First-principles data

Task: estimate the DSH result for GeBi2Te4 in R-3m.
Answer: calculated smallest direct gap 0.908 eV
Experimentally, it has an optical gap of 0.23 eV (298 K).

Task: estimate the DFT (PBEsol) result for V3Mo3Si2 in R32.
Answer: N(E) within ~0.2 eV of E_F 0.411 states/eV per atom